Calculated properties

| crystal | system | method | remark | adsorption energy (negative if bound) [eV] |
|---|---|---|---|---|
| CF2 adsorbed on the α-cristobalite SiO2 (101) surface with 2.4 OSiMe3 nm⁻² and 2.4 OH nm⁻² | non-dissociative adsorption, θ = 0.61 nm⁻² | CCSD(T)-corrected RPA+rSE//r²SCAN+rVV10 | not checked against measurements; one of several forms of this termination; at best metastable, as a reacted form is lower in r2SCAN+rVV10 | -0.31 |